Calculated properties

Formula  Symmetry  Method  Energy relative to the composition-weighted average of Pb$_{2}$SeTe and Sn$_{2}$SeTe in their Pmm2 forms [meV/atom]
orthorhombic SnPb$_{3}$Se$_{2}$Te$_{2}$  Fmm2  WC  3.922